Calculated properties

Crystal; Theory; Remark; Result
a single Mn adatom on monolayer 1T-HfS2; r2SCAN+rVV10; may depend on the cell and k-mesh; "distance to the closest S atom at the transition state for the easiest surface hop 2.24 angstrom; vertical distance above the clean surface's outermost atom at the saddle of the minimum-barrier hop 1.09 angstrom; q_Bader at the saddle point of the easiest hop 0.96 e; adatom spin moment magnitude (Hirshfeld) at the lowest-barrier hopping saddle point 4.14 μB"
a single Sn adatom on monolayer MoS2; r2SCAN+rVV10; functionals disagree on its spin; "shortest distance to an S atom at the most stable adsorption site 2.52 angstrom; adatom z coordinate at its ground-state site, with the clean surface's topmost atom at z = 0 2.51 angstrom; net Bader charge at the lowest-energy adsorption site 0.36 e; Hirshfeld spin moment (absolute value) of the adsorbed atom at its global-minimum adsorption site 1.28 μB"
adsorbed Mo monomer on ML 1T-SnS2; r2SCAN+rVV10; "may depend on the cell and k-mesh; functionals disagree on its spin"; "shortest distance to an S atom at the most stable adsorption site 2.30 angstrom; adatom z coordinate at its ground-state site, with the clean surface's topmost atom at z = 0 0.39 angstrom; net Bader charge at the lowest-energy adsorption site 1.09 e; Hirshfeld spin moment (absolute value) of the adsorbed atom at its global-minimum adsorption site 1.98 μB"
one Cu atom coadsorbed with 0.25 monolayer of S on Ru(0001); r2SCAN+rVV10; the added element's arrangement is assumed; "distance to the closest S atom at the transition state for the easiest surface hop 2.21 angstrom; vertical distance above the clean surface's outermost atom at the saddle of the minimum-barrier hop 0.34 angstrom; q_Bader at the saddle point of the easiest hop 0.31 e; adatom spin moment magnitude (Hirshfeld) at the lowest-barrier hopping saddle point 0.00 μB"
a single Mo adatom on Cu(100) with a quarter monolayer of S; r2SCAN+rVV10; "the adatom is metastable, as it's lower once it enters or rearranges the surface; functionals disagree on its spin; the added element's arrangement is assumed"; "shortest distance to an S atom at the most stable adsorption site 2.44 angstrom; adatom z coordinate at its ground-state site, with the clean surface's topmost atom at z = 0 0.55 angstrom; net Bader charge at the lowest-energy adsorption site 0.79 e; Hirshfeld spin moment (absolute value) of the adsorbed atom at its global-minimum adsorption site 3.10 μB"